{"compound": "K₂N₂O₅", "space_group": "P1", "system": "fluorine replacing oxygen (site 2 of 5), 1 in 20", "method": "SevenNet-l3i5 (machine-learned potential)", "substitution energy E_sub [eV]": -0.23}
{"compound": "WVNb₂", "space_group": "P4/mmm", "system": "manganese replacing vanadium, 1 in 8", "method": "r²SCAN", "remark": "not the ground state; doubtful", "substitution energy E_sub [eV]": 0.13}
{"compound": "Mg₂SiO₄", "space_group": "Cmc2₁", "system": "zirconium replacing magnesium (4-fold site), 1 in 12", "method": "N12", "remark": "doubtful: it includes the strain energy of another functional's geometry", "substitution energy E_sub [eV]": 3.88}
{"compound": "Bi₂Ba₅OSe", "space_group": "P4/mmm", "system": "bromine replacing selenium, 1 in 4", "method": "WC", "remark": "doubtful", "substitution energy E_sub [eV]": 0.23}
{"compound": "Sn₃ZnAg₄Sr₂", "space_group": "C222", "system": "barium replacing strontium, 1 in 6", "method": "PET-OMat-S (machine-learned potential)", "substitution energy E_sub [eV]": -0.12}
{"compound": "Mg4Au2Zn", "space_group": "R-3m", "system": "Al substituting for Zn, 1 in 7", "method": "PET-MAD-S 1.6 (machine-learned potential)", "substitution energy E_sub [eV]": 0.16}
{"compound": "Pd₃PtCa₂Si₄", "space_group": "C222", "system": "bismuth replacing silicon (site 3 of 3), 1 in 12", "method": "r²SCAN", "substitution energy E_sub [eV]": 1.03}
{"compound": "A15 SnMo₃", "space_group": "Pm-3n", "system": "lead replacing tin, 1 in 8", "method": "r2SCAN+rVV10+SOC", "remark": "doubtful: it includes the strain energy of another functional's geometry", "substitution energy E_sub [eV]": 1.47}
{"compound": "Zn₄AgLa₂Ge₃", "space_group": "C222", "system": "tin replacing germanium (4-fold site), 1 in 9", "method": "r²SCAN", "substitution energy E_sub [eV]": -0.06}
{"compound": "C15 Cr₂Nb", "system": "gallium replacing chromium, 1 in 16", "method": "r2SCAN+rVV10", "remark": "doubtful: it includes the strain energy of another functional's geometry", "substitution energy E_sub [eV]": -1.11}
{"compound": "ZnGaInO₄", "space_group": "R3m", "system": "iridium replacing gallium, 1 in 4", "method": "r²SCAN", "substitution energy E_sub [eV]": 6.01}
{"compound": "In₉Cu₁₁", "space_group": "P2/m", "system": "zinc replacing indium (site 1 of 5), 1 in 18", "method": "HSE", "substitution energy E_sub [eV]": -0.20}
{"compound": "Ag₃Pt", "space_group": "Pm-3m", "system": "antimony replacing silver, 1 in 24", "method": "PET-OMat-S (machine-learned potential)", "substitution energy E_sub [eV]": -0.53}
{"compound": "Y2BiO2", "space_group": "I4/mmm", "system": "Pd substituting for Bi, 1 in 5", "method": "GGA-PBEsol", "substitution energy E_sub [eV]": 1.13}
{"compound": "Ga₂AuPt", "space_group": "P-3m1", "system": "silver replacing gold, 1 in 9", "method": "PET-OMAD-S (machine-learned potential)", "substitution energy E_sub [eV]": 0.56}
{"compound": "GaSrSi", "space_group": "P-6m2", "system": "nickel replacing gallium, 1 in 8", "method": "SevenNet-l3i5 (machine-learned potential)", "substitution energy E_sub [eV]": -0.26}
{"compound": "Ga₅RhSc", "space_group": "P4/mmm", "system": "gold replacing rhodium, 1 in 4", "method": "GGA-PBEsol", "substitution energy E_sub [eV]": 1.64}
{"compound": "V₃P", "space_group": "Pm-3n", "system": "chlorine replacing phosphorus, 1 in 8", "method": "GGA-PBEsol", "substitution energy E_sub [eV]": 3.81}
{"compound": "Zr₂Se", "space_group": "P6₃/mmc", "system": "sulfur replacing selenium, 1 in 8", "method": "GGA-PBEsol", "substitution energy E_sub [eV]": -0.59}
{"compound": "Ba₄OBr₆", "space_group": "P6₃mc", "system": "yttrium replacing barium (10-fold site), 1 in 16", "method": "PET-OMat-S (machine-learned potential)", "substitution energy E_sub [eV]": 1.15}
{"compound": "Rh₂CeSi₂", "space_group": "I4/mmm", "system": "iridium replacing rhodium, 1 in 10", "method": "LDA", "remark": "doubtful: it includes the strain energy of another functional's geometry", "substitution energy E_sub [eV]": 0.06}
{"compound": "CuRh₅Sc₂B₂", "space_group": "P4/mbm", "system": "gallium replacing boron, 1 in 8", "method": "optB88-vdW", "remark": "doubtful: it includes the strain energy of another functional's geometry", "substitution energy E_sub [eV]": 1.19}
{"compound": "Ag₂CaS₂", "space_group": "P-3m1", "system": "zinc replacing silver, 1 in 18", "method": "r²SCAN", "substitution energy E_sub [eV]": 0.41}
{"compound": "A15 Nb₃Ge", "space_group": "Pm-3n", "system": "silver replacing niobium, 1 in 24", "method": "r²SCAN", "substitution energy E_sub [eV]": 0.80}
{"compound": "ZnSe", "space_group": "R3m", "system": "Al substituting for Zn (site 1 of 3), 1 in 12", "method": "GGA-PBEsol", "substitution energy E_sub [eV]": 1.07}
{"compound": "Sc₄Ge₂O", "space_group": "I4/mmm", "system": "aluminum replacing germanium, 1 in 10", "method": "HSE", "remark": "doubtful: the cells may differ in a second way, such as a distortion that only some of them made, so their differences needn't come from the stated change", "substitution energy E_sub [eV]": 1.26}
{"compound": "IrY₂Si", "space_group": "C2", "system": "silver replacing iridium, 1 in 7", "method": "GGA-PBEsol", "substitution energy E_sub [eV]": 1.19}
{"compound": "Pd2Ge", "space_group": "I4/mmm", "system": "Bi substituting for Ge, 1 in 8", "method": "r2SCAN+SOC", "remark": "doubtful: it includes the strain energy of another functional's geometry", "substitution energy E_sub [eV]": 1.56}
{"compound": "thortveitite-type Sc₂Si₂O₇", "system": "lead replacing silicon, 1 in 6", "method": "GGA-PBEsol", "substitution energy E_sub [eV]": 7.32}
{"compound": "BaBr₂F₈", "space_group": "I-4", "system": "sulfur replacing fluorine (site 2 of 4), 1 in 32", "method": "MS1", "remark": "doubtful: it includes the strain energy of another functional's geometry", "substitution energy E_sub [eV]": 3.63}
{"compound": "delafossite YCuO2", "space_group": "R-3m", "system": "Hf substituting for Cu, 1 in 7", "method": "r²SCAN", "remark": "doubtful: two programs disagree under PBEsol", "substitution energy E_sub [eV]": -0.47}
{"compound": "RuLa₂N₃", "space_group": "Immm", "system": "sulfur replacing nitrogen (next to 2 Ru), 1 in 15", "method": "MACE-MPA-0 (machine-learned potential)", "substitution energy E_sub [eV]": 0.41}